Q: What does PET-OMAD-S (machine-learned potential) give for CuIrMg₄ in I422 (at 2.5 GPa) (remark: without LO-TO splitting)?
A: The ω_max(Γ) is 310 cm^-1.